Mn₅SiO₁₂ (space group Cmmm, no. 65) was studied in r2SCAN+U, where its maximum local moment m_max equals 2.52 μ_B, its μ0M equals 0.00 T and its magnetic energy difference ΔE = E_other − EFM (lowest-energy other order) equals -30.9 meV per magnetic atom.
ordered SrMg₂In₀.₅Ga₁.₅N₄ (space group P2/m, no. 10) was studied in DFT-r2SCAN, where its modulus of rigidity (G) equals 64 GPa and its tensile modulus equals 164 GPa.
ordered Hg₀.₇₅Zn₀.₂₅S (space group P3₁21, no. 152) was studied in r2SCAN's bands fitted to HSE06's (with spin-orbit coupling), where its HSE06 band gap of the underlying bands, including spin–orbit coupling equals 1.38 eV.
beta-rhenium dioxide (wavelength: 1550, thickness: 10) was studied in r2SCAN, for the best-conducting or the mean polarisation, where its lowest plasmon energy (best-conducting or mean polarization) equals 0.82 eV.
Within r2SCAN+rVV10, Th2CBr2 (space group R-3m) is found to have a net magnetic moment μ of 0.00 μB/atom.
Within DFT-r2SCAN, the YSi₃ (100) surface (space group I4/mmm, no. 139) is found to have a work function of 4.31 eV.
AgCdZn₂ (space group Cmcm, no. 63) was studied in DFT-r2SCAN, where its E_form equals 0.00 eV per atom.
Within DFT-r2SCAN, PbTe₂ (space group Pa3̄, no. 205) (temperature: 300) is found to have a c-axis κ_lat at room temperature from first-principles Boltzmann transport (r²SCAN) of 0.41 W/(m·K).
InV₃O₉ (space group P2₁/m, no. 11) (temperature: 300) was studied in Boltzmann equation in the hybrid HSE06, where its average lattice thermal conductivity at room temperature from the Boltzmann transport equation (HSE06) equals 4.52 W/(m·K), its smallest eigenvalue of the HSE06 κl tensor at room temperature equals 2.99 W/(m·K), its maximum-to-minimum directional phonon thermal conductivity ratio at room temperature from HSE06 equals 2.5, its mean relative phonon linewidth at room temperature (HSE06) equals 2.5 % and its proportion of lattice thermal conductivity due to interband phonon tunnelling at room temperature (Boltzmann transport, HSE06) equals 12.42 %.
MgZr2N3 (space group P-3m1) was studied in r2SCAN+rVV10, for the best-conducting or the mean polarisation (remark: above a zero of ε1 at 1.47 eV that is too damped to count), where its lowest plasmon energy (best-conducting or mean polarization) equals 13.18 eV.
Within DFT-r2SCAN, Ra₃GaN₃ (space group P6₃/m, no. 176) is found to have a bulk elastic modulus of 32 GPa.
Within r2SCAN+rVV10, SnTe (space group P63/mmc) is found to have an E_form of -0.25 eV per atom. Measurements on SnTe (Fm-3m) find a formation enthalpy of -59.4 kJ/mol.